DFT results

r²SCAN+rVV10 on rescaled rev-vdW-DF2 geometries gives a single Br-for-Mo substitution 4.1 Å under the terminating Si plane of Mo3Si(110) (remark: the same calculation in rev-vdW-DF2 missed its lab check on pure metals) a ΔE for host + HBr(g) → host with Br replacing one Mo + ½ H2(g) + Mo(s) of 5.10 eV.
LAK on r²SCAN geometries gives an O atom (bonded to 3 In and 1 Ga; 3.65 Å from the defect) at interstitial H (charge -1; as H on metal; nearest metals Ga at 1.7 Å, In at 2.0 Å, Ga at 2.7 Å, In at 3.3 Å and In at 3.3 Å) in amorphous ternary oxide containing indium and gallium in a mole ratio of 1 to 1 (remark: such values missed their lab check; a learned potential made the glass; usually not the lowest form at this charge) a ¹⁷O quadrupole coupling constant (C_Q) of -2.99 MHz.